First-principles data

According to DFT (PBEsol), a neutral Zn vacancy in LaTh3Zn2 (Fmm2) (24-atom cell) has a density of states N(E) averaged over approximately E_F ± 0.4 eV of 1.201 states/eV per atom. According to DFT (r2SCAN), Mg at the Zn position (Mg_Zn) (next to 9 Al and 3 Zn) in Al5Zn3 (P2/m) (8.33% Mg substitution) has a density of states N(E) averaged over approximately E_F ± 0.4 eV of 0.305 states/eV per atom. According to DFT (PBE), S at the N position (S_N) in H-phase AlTi2N (sublattice concentration 1/8) has a density of states N(E) averaged over approximately E_F ± 0.4 eV of 0.457 states/eV per atom. At the DFT (PBEsol) level, a neutral Ag antisite on the Si site (Ag_Si) in Ag2SrSi2 (I4/mmm) (25 atoms per supercell) shows a density of states N(E) averaged over approximately E_F ± 0.4 eV of 0.334 states/eV per atom. According to DFT (PBE), a neutral O interstitial in Cu (Fm-3m) (27-atom cell) (remark: doubtful: the result may have an error that comes from the set-up or the analysis) has a density of states N(E) averaged over approximately E_F ± 0.4 eV of 0.282 states/eV per atom. At the DFT (PBE) level, Ta3HfSe8 (Pmmm) shows a density of states N(E) averaged over approximately E_F ± 0.4 eV of 0.479 states/eV per atom. According to r2SCAN+rVV10, a neutral Zr vacancy (V_Zr) (next to 6 Ti and 6 Zr) in Ti3Zr2 (Cm) (30 atoms per supercell) has a density of states N(E) averaged over approximately E_F ± 0.4 eV of 1.178 states/eV per atom. At the PBE+D3(BJ) level, Ga at the Ta position (Ga_Ta) in TaWS2Se2 (P-6m2) (sublattice concentration 1/4) shows a density of states N(E) averaged over approximately E_F ± 0.4 eV of 0.301 states/eV per atom. At the optB88-vdW level, GaInPSb (Cm) shows a density of states N(E) averaged over approximately E_F ± 0.4 eV of 0.073 states/eV per atom. At the DFT (PBE) level, a neutral Ga-on-Nb antisite in A15 Nb3Ga (Pm-3n) (32-atom cell) shows a density of states N(E) averaged over approximately E_F ± 0.4 eV of 1.052 states/eV per atom. According to DFT (r2SCAN), a neutral Ga antisite on the Sb site (Ga_Sb) (next to 4 B) in GaBSb2 (P3m1) (32 atoms per supercell) has a density of states N(E) averaged over approximately E_F ± 0.4 eV of 0.134 states/eV per atom. According to DFT (PBEsol), NiPd2PtSi4 (Pm) has a density of states N(E) averaged over approximately E_F ± 0.4 eV of 0.281 states/eV per atom.